Simulation summary

subsurface Cl interstitial in Si-terminated C49-TiSi2(021), axes a < c < b, 1.2 Cl atoms/nm², most stable site up to 2.37 Å deep; rev-vdW-DF2 (remark: the real surface would probably be partly covered by its own adatoms; metastable, as a structure with a displaced host atom lies over 1 eV lower); height of Cl above the clean surface's top atoms -2.35 Å; distance from Cl to the nearest Si 2.11 Å; distance from Cl to the nearest Ti 2.38 Å; Bader charge of Cl -1.01 e